First-principles data

With r²SCAN+rVV10, we obtain for wz-ZnO with a cation-site Mg concentration of 16.7% (film orientation (0001), -3% biaxial strain, single quasi-random Zn40Mg8O48 supercell, lowest unconstrained path located for switching 48 formula units) a transition-state volume per cation of 23.30 Å^3, a (c/a)_TS of 1.747 and a calculated bandgap (at the transition state) of 1.54 eV.
With r2SCAN, we obtain for a free-standing 3.06 nm thick (111) film of cubic TiN in Fm-3m, No. 225 (25-atomic-layer slab, Ti termination on both surfaces, 300 K, current ∥ [10-1], atomic-sphere projection) (remark: magnetic here, unlike the bulk, perhaps spuriously) a relative surface-state contribution to the ballistic conductance (states with over 75% weight within 5 Å of the surface) of 8 %.
With PBE0-D3(BJ), we obtain for the gas-phase reaction AlCl2(NiPr2) → AlCl2(NHiPr) + propene (remark: not checked against measurements) a one-step activation enthalpy at 298 K of 280.3 kJ mol⁻¹ and an activation entropy ΔS‡ at T = 298 K and p = 1 bar for a single step of 3 J/(mol K).
Calculations on the etch step Cl2(g) → Cl (on the site's neighbour Si) + Cl (on the site's own Si), with the surface's Si-Si parted (the first reaction of Cl2 near the Si-O back bond of (*O)(*Si)(*SiCl)SiCl; O inserted in one of its back bonds) on dimerized Si(100)-(2×1) with one terminal Si-Cl bond per dimer atom (1.18 nm² surface cell) with r²SCAN+rVV10 yield a scissile Cl–Cl bond length in the transition-state geometry of 2.14 Å.
With PW6B95-D3(BJ)//ωB97X-D3(BJ), we obtain for the gas-phase protolysis SiH2Cl2 + H2O2 → SiH2ClOOH + HCl (remark: the same calculation in ωB97M-V missed its lab check on activation energies; part of the path wasn't followed, so the barrier may be higher) a 298 K activation enthalpy for the singlet channel measured from the separated-reactant asymptote of 64.6 kJ mol⁻¹.
With CCSD(T)//ωB97X-D3(BJ), we obtain for the gas-phase dissociative ionization e⁻ + Me2C=CH2 → CH3C(CH2)2⁺ + H + 2 e⁻ (parent molecule: isobutene) a thermochemical onset at 0 K of 11.64 eV.
Calculations on the reaction Al(N(CH3)2)(Cp)* → Al(Cp)* + N(CH3)2* on Al-terminated θ-CuAl2(001) with harmonic transition-state theory on optB88-vdW//rev-vdW-DF2 (remark: the same calculation in rev-vdW-DF2 missed its lab check on barriers) yield a log10(k_f/s⁻¹) at 200 °C of 3.5, a log10(k_f/s⁻¹) at 300 °C of 5.3, a log10(k_f/s⁻¹) at 400 °C of 6.5 and a log10 of the reverse rate constant in s⁻¹ at 300 °C, per site at unit coverages of 10.1.
Calculations on interstitial oxygen in amorphous indium gallium zinc oxide (In:Ga:Zn = 3:1:2) (Fermi level at the CBM, chemical potential set by ½O2, site forming a peroxide-type O–O dimer in the 0 charge state, one atom with bond lengths of 2.16 Å to Zn and 2.21 and 2.40 Å to In, the other 2.12 and 2.25 Å to In) with HSE06 (remark: a learned potential made the glass; not checked against measurements, and a related check on crystals missed; one site in one model; includes a lasting rearrangement of the glass) yield a formation energy in charge state -2 of -1.10 eV.
Calculations on the Cu–vacancy pair moving on the Ca sublattice in cubic CaF2 (path: the lowest for long-range travel, charge -2) with PBEsol (remark: a rival form or path lies close; the supercell may bias an open shell's anisotropy; not checked against measurements) yield a biaxial strain sensitivity of the activation energy for migration, (001) plane, tension positive, signed minimum over orientations of -157 meV/%, a dE_m/dε for in-plane biaxial strain, (001) plane (ε > 0 in tension, max. over orientations) of -14 meV/%, a min. dE_m/dε over orientations (uniaxial stress ∥ [110], tensile ε > 0) of -98 meV/% and a maximum strain derivative of the migration barrier over orientations, uniaxial stress along [110] (tensile strain positive) of 52 meV/%.
With a collision-limit estimate on r²SCAN-D4//PBE0-D3(BJ), we obtain for the gas-phase reaction Ir(thd)(chd) → Ir(thd) + chd (chd: 1,3-cyclohexadiene, thd: 2,2,6,6-tetramethyl-3,5-heptanedionato) (remark: not checked against measurements) a common logarithm of an upper bound on the high-pressure-limit rate constant in s⁻¹ at 200 °C of -25.3, a common logarithm of an upper bound on the high-pressure-limit rate constant in s⁻¹ at 300 °C of -17.4 and a common logarithm of an upper bound on the high-pressure-limit rate constant in s⁻¹ at 400 °C of -11.8.
With r²SCAN with spin–orbit coupling, we obtain for cubic BaCd in Pm-3m, No. 221 (structure optimized with r2SCAN) a Sharvin conductance per unit area through the (001) plane of 0.436 ×10¹⁵ S/m², a Sharvin conductance per unit area through the (110) plane of 0.470 ×10¹⁵ S/m² and a Sharvin conductance per unit area through the (111) plane of 0.497 ×10¹⁵ S/m².
Calculations on the initial uptake of bis(cyclopentadienyl)ruthenium after the inhibitor butanethiol (100 Pa; a full layer wherever it stays) on clean (100) face of TiN versus amorphous Si3N4 carrying 4.3 NH2 and 4.3 NH groups per square nanometer (partial pressure of the precursor: 10 Pa) with transition-state theory on rev-vdW-DF2//r²SCAN+rVV10 (no better than guessing on published processes) (remark: this method missed its lab check on sticking probabilities; first steps on ideal surfaces, not a film's selectivity; one patch of a glass that a learned potential made; the slab has a lower form; this approach missed its lab check on selectivity; uptake on TiN(100) is rough) yield a decades of uptake selectivity, TiN(100) over Si3N4, at 150 °C of -45.8, a decades of uptake selectivity, TiN(100) over Si3N4, at 250 °C of -36.9 and a decades of uptake selectivity, TiN(100) over Si3N4, at 350 °C of -30.8.
Calculations on TiF3/C49-TiSi2(021) (Si-terminated, a < c < b) with rev-vdW-DF2 (remark: the surface itself rearranges) yield a change in zero-point energy upon adsorption of 0.05 eV, a Bader charge on the adsorbate (net) of -0.30 e, an adsorption-induced work function change at a coverage of one adsorbate per 1.36 nm² of 0.24 eV and a highest harmonic vibrational frequency of the adsorbate of 695 cm⁻¹.
Calculations on the reaction Ga* + 3 F* + 2 CH3OH(g) → Ga vacancy + GaF(OCH3)2(g) + 2 HF(g) at a top Ga atom (originally bonded to 3 F and 2 O) on fluorinated β-Ga2O3(010) with 11.6 F/nm² (1.37 nm² surface cell) with HSE06-D3(BJ)//r²SCAN+rVV10 (remark: r2SCAN+rVV10 missed its lab check on which materials etch; the surface is metastable, as it has a lower form) yield a net reaction energy per atom removed of 4.81 eV.
With r²SCAN-D4/SMD//B3LYP-D4 with 12 explicit outer waters, we obtain for the protolytic equilibrium [Zr(C2H4NO2)(OH)3(H2O)] ⇌ [Zr(C2H4NO2)(OH)4]⁻ + H⁺ in aqueous medium (ligand, in any protonation state: glycinate) (remark: the same calculation in ωB97M-V/SMD missed its lab check; the method's mean absolute error on like measurements is 2.6 log units) an acidity constant pK_a at 25 °C of 6.1.
Calculations on S at the coincidence interface of Cu(111) with Al-terminated wurtzite AlN(0001) (one solute atom per 0.72 nm², matched at 13:9 surface cells, rotated by 13.9°, AlN strained by -2.2% and -2.2%) with r2SCAN (remark: not checked against measurements; an idealized interface, with no sites tried inside the AlN) yield a solute binding energy at the most stable site relative to a substitutional site in bulk Cu, negative if bound of -1.38 eV.
Calculations on a P atom (bonded to 3 F and Pt; one of 4 alike) of gaseous tetrakis(trifluorophosphine)platinum (Pt(PF3)4) (free gas-phase molecule) with HSE06 ΔSCF on r²SCAN+rVV10 geometries (remark: its lab check passed, but lacked some of these elements) yield a P 2p3/2 binding energy (referenced to the vacuum level, calibrated to one measured line) of 141.48 eV and a shift in P 2p3/2 core ionisation energy relative to phosphorus attached to 3 H in PH3 gas of 4.44 eV.
Calculations on P42/nmc HfO2 containing 12.5 cation% Ta and compensating cation vacancies on 3.12% of the cation sites (unstressed, disorder represented by a single Hf27Ta4O64 quasirandom cell) with PBEsol (remark: not checked against measurements; the tetragonal cell is distorted, and is tetragonal only on average) yield a min(a_pc, b_pc, c_pc) of 5.037 Å, a b_pc (a_pc ≤ b_pc ≤ c_pc) of 5.051 Å and a largest of the three pseudocubic cell lengths of 5.180 Å.
With PBEsol, we obtain for MoIr3 in P63/mmc (remark: not checked against measurements) a Sharvin conductance per unit area through the (0001) plane of 0.779 ×10¹⁵ S/m², a Sharvin conductance per unit area through the (10-10) plane of 0.770 ×10¹⁵ S/m², a Sharvin conductance per unit area through the (11-20) plane of 0.767 ×10¹⁵ S/m², a Sharvin conductance per unit area through the (10-11) plane of 0.865 ×10¹⁵ S/m² and a ballistic conductance per area, mean over all planes of 0.825 ×10¹⁵ S/m².
Calculations on an O atom (bonded to 4 Zn; 3.57 Å from the defect) (the lower in coupling of 2 such) at an O vacancy holding one H (charge -1; as H on metal; the missing O was bonded to 4 Zn; nearest metals Zn at 1.4 Å, Zn at 1.6 Å, Zn at 1.8 Å, Zn at 2.2 Å and Zn at 3.6 Å) in a-GaZnO (Ga:Zn = 1:5) with r2SCAN (remark: such values missed their lab check; a learned potential made the glass; metals trap two of the electrons, and in HSE06 such forms are almost never as stable as charge +1) yield a ¹⁷O quadrupole coupling constant (C_Q) of -3.01 MHz and an electric field gradient asymmetry parameter of 0.56.
Calculations on the 14 O atoms (those within 4 Å of the defect) at interstitial H (charge -1; as H on metal; nearest metals Zn at 1.7 Å, In at 2.1 Å, Zn at 2.9 Å, Ga at 3.0 Å and In at 3.2 Å) in InGaZnO4 in the amorphous phase with r2SCAN (remark: not checked against measurements; a learned potential made the glass; usually not the lowest form at this charge; includes a lasting rearrangement of the glass; without the cell's charged background, about 0.2 eV higher per unit of positive charge) yield an average initial-state O 1s BE shift vs. the same atoms in the defect-free cell of 0.03 eV.
Calculations on H in an interstitial position adjacent to a vacancy on the Si sublattice (H_i–V_Si) in 4H-SiC in P63mc, No. 186 (4H polytype, charge 0, spin 3/2, on the hexagonal site of Si, about C3v symmetry, nucleus: Si with 4 C at 1.85 to 1.89 Å, 1.85 Å from the atom with the most spin, mean of 3 alike) with r²SCAN on HSE06 geometries (remark: a state with opposed spins is lower; not HSE06's ground state; the isotropic part lacks core polarization) yield an isotropic hyperfine constant a(²⁹Si) of 10.6 MHz and an anisotropic ²⁹Si hyperfine constant b (A∥ = a + 2b) of 0.11 MHz.
With r²SCAN on r²SCAN+rVV10 geometries, we obtain for a surface Al atom (bonded to 6 Ni and 4 Al, and to F of the adsorbate; 0.1 Å above the adsorbate-free surface's top heavy atom) beside reacted WF6 (split into F5W (on Al and Ni) and F (on Al)) on clean NiAl(110) slab (at a coverage of 1.08/nm²) (remark: other products may be lower) a ground-state partial charge on Al from Bader analysis of 1.81 e and a final-state partial charge on Al from Bader analysis, including the charge of the core hole of 0.46 e.
With DD-RSH-CAM, we obtain for Rh replacing La (RhLa) in hexagonal La2O3 in P-3m1, No. 164 (remark: less sure for a partly filled d or f shell; r2SCAN misplaces the host's 4f levels; a charge may not be stable; the host's gap may be too wide) a (2+/+) charge transition level above the VBM of 1.70 eV, a (2+/+) charge transition level below the CBM of 4.59 eV, a (+/0) charge transition level above the VBM of 1.90 eV and a donor ionization energy (+/0) of 4.38 eV.
Calculations on adsorbed N(CH3)2 on the (111) surface of molybdenum (surface cell area 1.2 nm²) with rev-vdW-DF2 (remark: a forced packing, past saturation) yield a Φ(θ = 6.7 nm⁻²) of 3.12 eV, an average net Bader charge on each adsorbate at 6.7 nm^-2 of -0.51 e, a Φ(θ = 7.5 nm⁻²) of 3.12 eV and an average net Bader charge on each adsorbate at 7.5 nm^-2 of -0.51 e.
With LAK on r²SCAN geometries, we obtain for an O atom (bonded to 3 In and 1 Zn; 3.31 Å from the defect) at an O vacancy (charge 0; the missing O was bonded to 1 In and 3 Zn; nearest metals Zn at 1.4 Å, Zn at 1.8 Å, Zn at 1.9 Å, In at 2.3 Å and Zn at 3.0 Å) in a-InZnO (In:Zn = 1:1) (remark: such values missed their lab check; a learned potential made the glass) a ¹⁷O quadrupole coupling constant (C_Q) of 1.85 MHz.
With optB88-vdW//r²SCAN+rVV10, we obtain for the reaction [C11H19O2]* + Ru(EtCp)2 → EtCp* + [C11H19O2]Ru(EtCp)* (Ru(EtCp)2 = bis(ethylcyclopentadienyl)ruthenium) at a full inhibitor layer of 2,2,6,6-tetramethyl-3,5-heptanedione (enol) (bound by Hthd → C11H19O2* + ½ H2; 1.9 per nm²) on bare Ru(0001) (1.57 nm² cell) (remark: not checked against measurements; from a constrained structure, not a true saddle) an apparent barrier (transition state vs. separated reactants) of 5.75 eV and an E_TS − E_IS, with the adsorbed state as initial state (IS) of 6.56 eV.
With r²SCAN+rVV10, we obtain for SiH3(NiPr2) adsorbate on an unpassivated Si0.5Ge0.5(100) substrate, p(2×2) buckled-dimer reconstruction (molecularly adsorbed at 0.82 per nm²) (remark: one random arrangement of the alloy) a shortest H(adsorbate)-Si(surface) bond length of 1.67 Å, a largest change in Si–H bond distance upon adsorption of 0.116 Å, a largest change in Si–N bond distance upon adsorption of -0.027 Å and a largest change in C–N bond distance upon adsorption of 0.013 Å.
Calculations on a Si atom (bonded to 4 O at 1.60 to 1.62 Å; 1.6 Å into the amorphous SiO2 from the Si/SiO2 interface at the channel's lower face) in a stack of HfO2/nitrided SiO2 on Si(001) with r²SCAN ΔSCF on HSE06 geometries (remark: atoms' shifts narrowly missed their lab check; one small model of the interface; the frozen core made Si's shifts 12% too large in test molecules; includes this model's interface dipole) yield a Si 2p CLS vs. mean BE inside the Si of 3.77 eV.
Calculations on the reaction Co(cyclo[CCHCHCHCH])* → Co* + cyclo[CCHCHCHCH]* on Si-terminated CoSi2(111) with RPBE//rev-vdW-DF2 (remark: no saddle was found on the path) yield an E_max(proposed path) − E(adsorbed reactant) of 0.97 eV.
With RPBE ΔSCF on r²SCAN+rVV10 geometries, we obtain for a surface Ru atom (bonded to 6 Al and 4 Ru, and to Cl of the adsorbate; 0.1 Å above the adsorbate-free surface's top heavy atom; one of 4 alike) beside reacted Cl2 (split into 2 × Cl (on Al and Ru)) on clean RuAl(110) slab (at a coverage of 1.00/nm²) (remark: its lab check passed, but had no case like this; other products may be lower) a ΔE_B(Ru 3d5/2) relative to the substrate line of -0.02 eV.
With r²SCAN on r²SCAN+rVV10 geometries, we obtain for the reaction Si-O + HF → Si-F + H-O of one molecule with one Si-O bond in Si2N2O glass (attack on Si bonded to 2 O and 2 N, cleaving one 1.62 Å bond to O that bridges 2 Si at 94°, site chosen for low TS energy) (remark: the same calculation in r2SCAN+rVV10 missed its lab check on reaction energies; a learned potential made the glass; other bonds change too; the molecule splits at another bond first; the attacked bond doesn't fully break) a reaction energy relative to the gas-phase molecule and the pristine glass (negative = exothermic) of -0.75 eV.